When the (100) surface plane of CuGaOS (space group #14) is calculated with the study of adsorption in HSE06 (starting from r2SCAN's structures), the HSE06 adsorption energy of CO is -0.47 eV. When Y$_{5}$CdSi$_{6}$Te$_{18}$ (space group #150) is calculated with r2SCAN+rVV10 (remark: the magnetic order is undecided), the largest atom-resolved magnetic moment is 0.05 μ_B, the μ_0M_s is 0.01 T and the magnitude of the spin polarisation of the Fermi-level density of states is 63 %.